Within r2SCAN+rVV10, NbNi₂Te₃ (P2₁/m) is found to have an exfoliation energy of 23.2 meV/Å², an exfoliation energy of 77 meV/atom, a layer states at Fermi level of 0.36 per eV per atom, a layer work function of 4.75 eV and a layer thickness between outermost nuclei of 3.88 Å.
Ba₄Pt (Cmce) was studied in r2SCAN+rVV10, where its exfoliation energy equals 42.7 meV/Å², its exfoliation energy equals 284 meV/atom, its layer states at Fermi level equals 0.82 per eV per atom, its layer work function equals 2.46 eV and its layer net moment equals 0.36 μB per formula unit.
ThHTeBr (R3m) was studied in r2SCAN+rVV10, where its exfoliation energy equals 17.3 meV/Å², its exfoliation energy equals 63 meV/atom, its layer step in vacuum level equals 1.09 eV and its layer thickness between outermost nuclei equals 4.00 Å.
Within r2SCAN+rVV10, Bi₂Sn₅S₈ (P3̄m1) is found to have an exfoliation energy of 18.0 meV/Å², an exfoliation energy of 17 meV/atom and a layer ionisation energy of 5.29 eV.
Within r2SCAN+rVV10, SrPb₂As₂ (R3̄m) is found to have an exfoliation energy of 28.0 meV/Å², an exfoliation energy of 89 meV/atom, a layer ionisation energy of 3.95 eV and a layer electron affinity of 2.88 eV.
Sn₂TeSe₂ (R3̄m) was studied in r2SCAN+rVV10, where its exfoliation energy equals 20.4 meV/Å², its exfoliation energy equals 59 meV/atom, its exfoliation energy from a better stacking equals 20.7 meV/Å², its layer states at Fermi level equals 0.43 per eV per atom and its layer work function equals 5.17 eV.
Within r2SCAN+rVV10, NaAsBr₄ (C2/c) is found to have an exfoliation energy of 12.6 meV/Å², an exfoliation energy of 48 meV/atom, a layer ionisation energy of 7.09 eV and a layer electron affinity of 3.90 eV.
ScInSe3 (Cmc21) was studied in r2SCAN+rVV10, where its exfoliation energy equals 15.7 meV/Å², its exfoliation energy equals 42 meV/atom, its exfoliation energy from a better stacking equals 17.1 meV/Å² and its layer ionisation energy equals 6.56 eV.